reaction Ru(cymene)(tmm)(g) + 28 O3(g) → Ru(s) + 14 CO2(g) + 10 H2(g) + 28 O2(g), cymene: p-cymene, tmm: trimethylenemethane by optB88-vdW//rev-vdW-DF2 (remark: this method missed its lab check, putting depositions too far uphill) → electronic reaction energy -93.08 eV, reaction free energy with each gas at 1 bar (200 °C) -109.23 eV, reaction free energy with each gas at 1 bar (300 °C) -112.33 eV, reaction free energy with each gas at 1 bar (400 °C) -115.39 eV
reaction 6 AlH3(N(CH3)3)(g) + RhF6(g) → Rh(s) + 6 AlF(g) + 6 N(CH3)3(g) + 9 H2(g) by r²SCAN+rVV10//rev-vdW-DF2 (remark: this method missed its lab check, putting depositions too far uphill) → electronic reaction energy -4.38 eV, reaction free energy with each gas at 1 bar (200 °C) -13.95 eV, reaction free energy with each gas at 1 bar (300 °C) -15.81 eV, reaction free energy with each gas at 1 bar (400 °C) -17.67 eV